At the r2SCAN+rVV10 level, a freestanding (111)-oriented film of cubic HfO2 (P-43m, 5 cation layers thick) (at -3% biaxial strain, bare, held to its symmetry) (remark: not checked against measurements; keeps its phase only while its symmetry is held) shows a surface stress along the 6.95 Å cell edge (tensile positive) of 6.24 N/m, a surface stress component perpendicular to the 6.95 Å axis (positive in tension) of 6.22 N/m and an absolute value of the shear surface stress τxy with x parallel to the 6.95 Å lattice vector of 0.01 N/m.